{"formula": "CuAl3P2Te2", "sg": "P-4m2", "xc": "MACE-MPA-0 (machine-learned potential)", "elastic constant C44 [GPa]": 34.70, "Poisson's ratio (Voigt–Reuss–Hill average)": 0.316, "aggregate compressional wave velocity V_P [km s⁻¹]": 5.123, "polycrystalline transverse sound velocity [km s⁻¹]": 2.657, "Debye temperature from elastic constants [K]": 306.2}
{"formula": "hafnium silicate", "sg": "I4_1/amd, no. 141", "case": "+1.5% uniaxial strain along [110], other dimensions held", "xc": "DFT (r2SCAN)", "calculated bandgap [eV]": 5.92, "experimental value": "unstrained HfSiO4 (amorphous): band gap = 6.0 eV"}
{"formula": "MgZnGa2Al2O8", "sg": "Imm2, no. 44", "xc": "PBE0", "photon energy at which the absorption coefficient reaches 10 μm⁻¹ [eV]": 6.861, "reflectance at 589 nm [%]": 6.980, "refractive index at a wavelength of 589 nm": 1.718, "optical extinction coefficient at a wavelength of 589 nm": 0.000, "refractive index at a wavelength of 193 nm": 1.995, "optical extinction coefficient at a wavelength of 193 nm": 0.090}
{"formula": "Fe3GaN", "sg": "Cmcm, no. 63", "case": "+1.5% biaxial strain in the (001) plane, other dimensions held", "xc": "DFT (PBEsol)", "density of states within about 0.2 eV of the Fermi energy [states/eV per atom]": 0.854, "spin polarisation of the electronic states near the Fermi level [%]": -56.74, "highest spin magnetic moment among all atomic sites [μB]": 1.855, "strain energy [meV per atom]": 6.381, "average in-plane normal stress (+ tensile, − compressive) [GPa]": 6.230}
{"formula": "ZrPt2Se6", "sg": "C2/m", "case": "+2.4% biaxial strain in the (001) plane, other dimensions held", "xc": "HSE06+D3", "nearest-neighbor distance averaged over all atoms [Å]": 2.531, "d_min(Pt–first shell) [Å]": 2.468, "first-shell Pt bond distance (max.) [Å]": 2.569}
{"formula": "TiW", "sg": "P4/mmm", "xc": "RPA@r2SCAN", "total energy with respect to the Fd-3m-ordered phase [meV per atom]": 162.2}
{"formula": "Al3In4N4P3", "sg": "Imm2", "xc": "rev-vdW-DF2", "E_form [eV atom⁻¹]": -0.29}
{"formula": "Au2CdSiSe4", "sg": "Pmn2_1, no. 31", "xc": "evGW0@PBEsol", "photon energy at which the absorption coefficient reaches 10 μm⁻¹ [eV]": 2.830, "reflectance at 589 nm [%]": 26.99, "refractive index at a wavelength of 589 nm": 3.157, "optical extinction coefficient at a wavelength of 589 nm": 0.125, "refractive index at a wavelength of 193 nm": 1.985, "optical extinction coefficient at a wavelength of 193 nm": 1.752}